Calculated properties

Task: estimate the transition-state theory on rev-vdW-DF2//r2SCAN+rVV10 result for (cyclopentadienyl)trimethoxohafnium adsorbed on a full inhibitor layer of acetic acid (bound by AcOH → C2H3O2* + ½ H2; 6.7 per nm²), less one molecule per cell, on clean (111) facet of Cu (supercell area of 1.48 nm²) (remark: not checked against measurements; with estimated vibrations).
Answer: log10 of the molecular desorption rate constant in s⁻¹ at 150 °C 12.2

Q: What does transition-state theory on rev-vdW-DF2//r2SCAN+rVV10 give for tricarbonyl(trimethylenemethane)ruthenium adsorbed on a full inhibitor layer of butylphosphonic acid (bound by BuPO3H2 → PC4H10O3* + ½ H2; 5.4 per nm²), less one molecule per cell, on clean (0001) facet of Co (supercell area of 1.47 nm²) (remark: not checked against measurements; with estimated vibrations)?
A: The log10 of the molecular desorption rate constant in s⁻¹ at 150 °C is 11.9 and the log10 of the molecular desorption rate constant in s⁻¹ at 250 °C is 13.0.